DFT results

Formula  Case  Theory  Remark  d(Al–N) between the attacked and leaving atoms [Å]  Distance from the molecule-derived N to the attacked Al site [Å]  Distance between the N of the molecule and the transferred H [Å]  N(leaving)–H(transferred) distance [Å]
glassy AlN  reaction Al-N + NH3 → Al-NH2 + H-N of one molecule with one Al-N bond, at one 1.9 Å bond picked as typical, with the attacked Al bonded to 4 N, and the leaving N to 4 Al at angles of 112°, 116° and 121° to the bond, in the product  r2SCAN+rVV10  a learned potential made the glass; other bonds change too; the attacked bond doesn't fully break  2.12  1.87  3.38  1.02